When the (-301) twin boundary in monoclinic HfO2 is calculated with HSE06 (remark: not checked against measurements; a lower structure may exist), the interfacial energy of the grain boundary is 1.659 J/m².

When oxygen-vacancy–hydrogen complex near the interface of an amorphous HfO2 film on amorphous In2O3 (within non-crystalline HfO2, 1.0 Å from interface no. 1) is calculated with r2SCAN (remark: one site in one model; a lower structure may be missing; the passivant doesn't stay bonded at the defect; a nearby site is lower; a lower state of another sort isn't counted; its depth differs with its charge; not checked against measurements), the E_bind of H (isolated-atom reference, positive = stable against loss of the atom), EF at the amorphous In2O3 VBM is 4.55 eV, the H binding energy with EF at midgap of a-In2O3 (free-atom reference, positive = bound) is 3.99 eV and the H binding energy with EF at the conduction band edge of a-In2O3 (free-atom reference, positive = bound) is 3.43 eV.

We ran scalar-relativistic r²SCAN on an isolated pair of neutral Ga and Ir atoms (lowest electronic state found, classical scattering by the repulsive part of the potential, Ga striking Ir at rest, by laboratory energy) (remark: not checked against measurements) and found that its cross-section for nuclear stopping at an energy of 136 eV is 241 eV Å², its cross-section for nuclear stopping at an energy of 409 eV is 468 eV Å², its cross-section for nuclear stopping at an energy of 1363 eV is 890 eV Å² and its cross-section for nuclear stopping at an energy of 4088 eV is 1510 eV Å².

When SrTiO3 (perovskite, 4 f.u. cell, 1 La in place of Sr, 1 Al in place of Ti) (lowest-energy configuration found, (001) film under +1% biaxial strain, space group P1, pseudocubic axes with a ≤ b, single domain, constant strain, 0 K) is calculated with r²SCAN+rVV10 with PBEsol's Born charges and ε∞ (remark: this method missed its lab check; for one orientation of the dopants; the cell is polar, so this may be a frozen ferroelectric's response; omits the quantum motion that keeps real SrTiO3 non-polar), the lowest principal static dielectric constant is 56.4, the median eigenvalue of the static permittivity tensor εs is 160 and the maximum principal static relative permittivity is 266.

When Er_Zr in zircon (ZrSiO4) (chemical potentials referenced to the elemental phases) is calculated with HSE06 (remark: a lower state may be missing; a hybrid suits this metal reservoir poorly; the guest's 4f shell is frozen; not checked against measurements), the formation energy with the Fermi level at midgap is 0.55 eV, the most stable charge state with the Fermi level at midgap is -1 e, the defect formation energy at the valence band maximum (q = +1) is 2.97 eV and the defect formation energy at the valence band maximum (q = -1) is 3.77 eV.

When a surface O atom (bonded to Si, and to Hf of the adsorbate; 0.4 Å below the adsorbate-free surface's top heavy atom) beside the adsorbed product of the step Hf-O-H* + TiCl4 → Hf-O-TiCl3* + HCl (earlier: HfCl4 binds at O-H and loses Cl as HCl, then H2O replaces the grafted group's Cl with OH, releasing HCl (three times)) on α-cristobalite SiO2(101) with 4.9 single silanols per nm² (coverage 0.61 per nm²) is calculated with r²SCAN on r²SCAN+rVV10 geometries (remark: the product may have lower forms), the ground-state Bader charge of O is -1.43 e and the Bader charge on core-ionised O, counting the hole's positive charge is -0.82 e.

We ran PBEsol + Boltzmann transport with a constant mean free path on Y2Zn17 (R-3m, #166) (r2SCAN lattice parameters and atomic positions) (remark: the same calculation in r2SCAN missed its lab check; the mean Hall coefficient's sign depends on the scattering that is assumed; may not be converged) and found that its ordinary RH at 295 K (H ∥ a, low-field limit, negative if electron-like) is 0.725 ×10⁻¹⁰ m³/C, its low-field ordinary Hall coefficient RH at 295 K for B ∥ c is 2.46 ×10⁻¹⁰ m³/C and its direction-averaged ordinary low-field Hall coefficient RH at 295 K (negative for electrons) is 1.30 ×10⁻¹⁰ m³/C.

We ran B2GP-PLYP-D3(BJ)//ωB97X-D3(BJ) on the gas-phase dissociative electron attachment e⁻ + Mo(NH2)3 → Mo(NH2)2⁻ + NH2 (remark: not checked against measurements; spin-contaminated) and found that its thermodynamic threshold (T = 0 K) is 3.20 eV.

We ran RPBE + transition-state theory with r²SCAN vibrations on PtAl (P213) (0.2 at.% excess Pt) (remark: the same calculation in r2SCAN missed its lab check on diffusion in compounds; a lower path may exist) and found that its diffusion activation energy Q at 300 °C for net transport of entire formula units (not tracer diffusion) is 1.68 eV, its log10 of the mass-transport (not tracer) diffusion coefficient of whole formula units in cm²/s at 100 °C is -27.0, its log10 of the mass-transport (not tracer) diffusion coefficient of whole formula units in cm²/s at 300 °C is -19.1 and its log10 of the mass-transport (not tracer) diffusion coefficient of whole formula units in cm²/s at 400 °C is -16.9.

We ran LC-ωPBE-D3(BJ)/SMD//B3LYP-D4 on aqueous-phase Si–N bond cleavage by H2O, aided by F⁻, in the SiN_x model cluster Si(NHSiH3)2F-NHSiH3 (explicit solvation by 3 further H2O, 1 mol dm⁻³ etchant, by an associative mechanism) (remark: this method missed its lab check; ωB97M-V's Si-N barriers are far below those from measured etch rates) and found that its Δ‡G at 25 °C (greatest increase from the reactants or any preceding local minimum) is 69.8 kJ/mol and its log₁₀(k_TST/s⁻¹) per bond (25 °C, [etchant] = 1 M) is 0.6.

We ran vdW-DF2 on CoCp(CO)2 adsorbed on Mo(110), with half a layer of O in threefold hollows (2×1) (coverage 0.89 per nm², intact) and found that its d_min(C_ads-Mo_surf) is 2.25 Å.

We ran r²SCAN+rVV10 on a slab model of the orthorhombic Pca21 ZrO2 (010) surface (free-standing, 6 cation layers) (polar along c, each face carrying 1 HCl per 27 Å² surface cell) (remark: not checked against measurements) and found that its avg. M–OH bond length (surface OH, bound to 2 cations) is 2.13 Å and its mean Bader charge qB of surface OH species shared by 2 metal centres is -0.68 e.

We ran RPBE//rev-vdW-DF2 on the reaction CH2NC* → CH2* + CN* on Ni-terminated δ-Ni2Si(100) (axes b < a < c) (remark: not checked against measurements) and found that its energy of reaction with all species adsorbed separately is -0.28 eV.

We ran HSE06-D3(BJ)//r²SCAN+rVV10 on the reaction B(C2H5)3(g) + H* → B(C2H5)2* + C2H6(g) (exchange with a surface group; the molecule's C atom bonds to the surface group's H atom, and the rest of the molecule stays on the surface) at a surface N adatom on H-covered 2×2 GaN(0001) with adsorbed N adatoms (periodic surface cell, 1.05 nm²) (remark: not checked against measurements) and found that its E_ads of the unreacted molecule (negative = bound) is -1.63 eV, its reaction energy from separated reactants to separated products is -1.50 eV, its energy of reaction from isolated reactants to adsorbed products, before any product desorbs is -1.89 eV and its desorption energy of the volatile product is 0.39 eV.

When Lu2Ni12As7 (P-6, #174) (r2SCAN lattice parameters and atomic positions) is calculated with PBEsol + Boltzmann transport with a constant mean free path (remark: the same calculation in r2SCAN missed its lab check; so anisotropic that a polycrystal's value can lie far from the mean), the 295 K Hall concentration (unsigned, from the mean Hall coefficient) is 0.726 ×10²² cm⁻³ and the Hall mobility per nm of mean free path at 295 K is 3.10 cm2/V·s.

When the reaction Ti(CH3)2Cp2* → Ti(CH3)2(Cp)* + (Cp)* on Si-terminated C54-TiSi2(111) is calculated with r²SCAN+rVV10//rev-vdW-DF2 (remark: the same calculation in rev-vdW-DF2 missed its lab check; a much lower path may exist; DFT didn't follow the whole path), the barrier height from the adsorbed reactant to the transition state is 1.20 eV and the ETS − E(gas-phase reactant) is 0.50 eV.

When the reaction GaCH3(g) + H* → GaH(CH3)* (insertion in a surface bond) at a surface Si atom on H-covered Si(001)-2×1 (2.36 nm² cell) is calculated with transition-state theory on HSE06-D3(BJ)//r²SCAN+rVV10 (remark: not checked against measurements), the log10 of the gas-surface reaction rate per available site (s⁻¹) at a reactant partial pressure of 1 Torr and 400 °C is 1.0, the log10 of the gas-surface reaction rate per available site (s⁻¹) at a reactant partial pressure of 1 Torr and 600 °C is 1.3, the log10 of the gas-surface reaction rate per available site (s⁻¹) at a reactant partial pressure of 1 Torr and 800 °C is 1.6, the log10 of the gas-surface reaction rate per available site (s⁻¹) at a reactant partial pressure of 1 Torr and 1000 °C is 1.8, the base-10 logarithm of the forward reaction rate constant (s⁻¹) from the adsorbed complex at 400 °C is 5.1 and the base-10 logarithm of the forward reaction rate constant (s⁻¹) from the adsorbed complex at 600 °C is 6.6.

We ran r²SCAN+rVV10 on the band of the Si-H stretch of SiH bonded to Cl and two Ge (one mode per cell) at the reacting site before the step Cl* + H* → HCl(g) (with both atoms from the first of two neighbouring top atoms that aren't dimerised (SiH-Cl and SiH-H); each site atom also has an outer H) on otherwise H-covered Ge(001)-2×1, with its top layer of Si (2.6 nm² cell) (remark: not checked against measurements; this method's intensities are noisy on Si and Ge, and weak ones by twofold or more) and found that its infrared intensity per cell for polarization perpendicular to the surface is 0.3 km/mol.

When Ge on Nb's site in B-Nb2O5 (C2/c) (with the pure elements as reservoirs) is calculated with HSE06 (remark: a hybrid suits this metal reservoir poorly; not checked against measurements), the formation energy with the Fermi level at midgap is 5.59 eV, the most stable charge state with the Fermi level at midgap is -1 e, the defect formation energy at the valence band maximum (q = +1) is 5.53 eV, the defect formation energy at the valence band maximum (q = 0) is 6.52 eV and the defect formation energy at the valence band maximum (q = -1) is 7.68 eV.

When the gas-phase formation of Cu(CH3) and Al(CH3)2I from CuI and Al(CH3)3 via ligand exchange is calculated with r²SCAN-D4//ωB97X-D3(BJ) (remark: not checked against measurements), the 298 K reaction enthalpy is 9.5 kJ/mol.

When an isolated pair of neutral Ca and Ag atoms (lowest electronic state found, positive if the Ag end is positive) is calculated with scalar-relativistic r²SCAN, the electric dipole moment μ(r = 0.25 Å) is 1.10 D, the electric dipole moment μ(r = 0.3 Å) is -0.95 D, the electric dipole moment μ(r = 0.35 Å) is -2.03 D, the electric dipole moment μ(r = 0.4 Å) is -4.14 D, the electric dipole moment μ(r = 0.45 Å) is -4.58 D and the electric dipole moment μ(r = 0.5 Å) is -3.35 D.

When the reactant complex of the gas-phase reaction Al(CH3CH(CH3)O)(CH3)2 + SiH(OSiH3)3 → Al(Si(OSiH3)3)(CH3CH(CH3)O)(CH3) + CH4 (singlet; second reactant: a molecular model of a hydride; surface modeled: silica) is calculated with ωB97X-D3(BJ), the r(H–C) for the bond made in the reaction is 3.64 Å and the Mayer bond order for the hydrogen–carbon bond established in the course of the reaction is 0.00.

When Sc,Nb-codoped polar orthorhombic ZrO2 (Pca2₁) with 12.5% Sc and 12.5% Nb on the cation sites (zero stress, one Zr24Sc4Nb4O64 special quasirandom structure (SQS)) is calculated with PBEsol (remark: not checked against measurements), the K_VRH is 192 GPa and the shear modulus (Voigt–Reuss–Hill average) is 99 GPa.

When the formation of Ir(CH2CHCH2)(SiH2Cl)Cl(CO)3 from Ir(CH2CHCH2)(CO)3 and SiH2Cl2 by gas-phase oxidative addition is calculated with ωB97M-V//ωB97X-D3(BJ) (remark: this method missed its lab check on activation energies), the enthalpy of activation at 298 K (singlet pathway, from separated reactants) is 111.9 kJ/mol.